Calculated properties

Calculations on vanadium substituting for aluminum in Al1 Ca3 P3 [P6<sub>3</sub>/m] with the study of a defect (r2SCAN, against HSE06's band edges) yield a defect formation energy (DFE) with E<sub>F</sub> at the center of the band gap, under defect-favoring growth conditions of 2.22 eV.
Calculations on C on N's site in W(N3)6 [P-3] with the study of a defect (r2SCAN+rVV10, against HSE06's band edges) yield a defect formation energy (DFE) with E<sub>F</sub> at the center of the band gap, under defect-favoring growth conditions of 0.62 eV.
Calculations on fluorine substituting for nitrogen (FN) in Al3 N4 Sc1 [Pm-3m] with the study of a defect (r2SCAN, against HSE06's band edges) yield a defect formation energy (DFE) with E<sub>F</sub> at the center of the band gap, under defect-favoring growth conditions of 0.35 eV.
With the study of a defect (r2SCAN, against HSE06's band edges), we obtain for neon at an interstitial site (Ne<sub>i</sub>) in Ba1 Be1 O2 [R-3c] a defect formation energy (DFE) with E<sub>F</sub> at the center of the band gap, under defect-favoring growth conditions of 0.70 eV and an interstitial E<sub>f</sub> at E<sub>F</sub> = E<sub>g</sub>/2 (elemental chemical potential) of 0.70 eV.
Calculations on interstitial Ag in ZnSiN2 [I-42d] with the study of a defect (r2SCAN, against HSE06's band edges) yield a defect formation energy (DFE) with E<sub>F</sub> at the center of the band gap, under defect-favoring growth conditions of 6.26 eV and a formation energy of interstitial Ag at mid-gap, referenced to elemental Ag of 6.26 eV.
With the study of a defect (r2SCAN, against HSE06's band edges), we obtain for hydrogen at an interstitial site (H<sub>i</sub>) in Ca2 Li2 Mg1 Sn2 Te6 [R3m] a defect formation energy (DFE) with E<sub>F</sub> at the center of the band gap, under defect-favoring growth conditions of 1.46 eV.
With the study of a defect (r2SCAN+rVV10, against HSE06's band edges), we obtain for hydrogen at an interstitial site (H<sub>i</sub>) in Al3 Sb1 Te2 [P3m1] a defect formation energy (DFE) with E<sub>F</sub> at the center of the band gap, under defect-favoring growth conditions of 0.84 eV.
With the study of a defect (r2SCAN+rVV10, against HSE06's band edges), we obtain for interstitial H in half-Heusler TiPtSn [F-43m] a defect formation energy (DFE) with E<sub>F</sub> at the center of the band gap, under defect-favoring growth conditions of 1.62 eV.